Calculated properties

Q: What does DD-r2SCAN give for N on O's site next to interstitial H in monoclinic HfO2 (P21/c) (in its lowest form at each charge) (remark: the pair may not be bound; its two charges lie on unlike sites or axes; not checked against measurements)?
A: The (0/2-) CTL above the VBM is 5.08 eV, the pressure coefficient of the (0/-2) charge transition level with respect to the valence band edge is 23 meV/GPa and the pressure derivative of the (0/-2) level depth below the conduction-band minimum is -15 meV/GPa.

Q: What does HSE06 hybrid DFT give for Mg substituting for C (MgC) in 3C-carborundum (F-43m)?
A: The (4+/3+) CTL above the VBM is 0.75 eV, the (4+/3+) CTL below the CBM is 1.47 eV, the (1+/0) CTL above the VBM is 1.83 eV and the (1+/0) CTL below the CBM is 0.40 eV.

Task: estimate the G0W0@r2SCAN + r2SCAN relaxation energies result for Re substituting for Si (ReSi) in beta-trisilicon tetranitride (remark: spin-orbit coupling matters here, and is left out; less sure for a partly filled d or f shell; an unsure finite-size correction; the host's gap may be too narrow; not converged with the cell's size; not checked against measurements).
Answer: (1-/3-) CTL above the VBM 4.84 eV and (3-/4-) CTL above the VBM 5.27 eV

Q: What does DD-RSH-CAM + a hydrogenic model with r2SCAN's band mass give for an interstitial K atom (K_i) in 2H-tungsten(IV) sulfide (P63/mmc) (remark: a lower state may be missing; this method missed its lab check)?
A: The (1+/0) CTL above the VBM is 1.54 eV and the (1+/0) CTL below the CBM is 0.08 eV.